First-principles data

When Zn3Cu2CaO6 [P31m] is calculated with MACE-MPA-0 (machine-learned potential), the elastic stiffness c44 is 13.73 GPa, the Poisson's ratio from the Hill-averaged bulk and shear moduli is 0.421, the speed of sound (longitudinal, polycrystalline) is 5.272 km s⁻¹, the S-wave velocity of the polycrystalline material is 1.947 km s⁻¹ and the Debye temperature ΘD from the average sound velocity is 280.1 K.

When Co4Ir3 [Imm2] is calculated with SevenNet-0 (machine-learned potential) (remark: not the ground state), the modulus of rigidity (Hill average) is 62.12 GPa, the VRH Young's modulus is 172.2 GPa, the Poisson's ratio from the Hill-averaged bulk and shear moduli is 0.387, the speed of sound (longitudinal, polycrystalline) is 4.694 km s⁻¹, the S-wave velocity of the polycrystalline material is 2.019 km s⁻¹ and the Debye temperature ΘD from the average sound velocity is 291.5 K.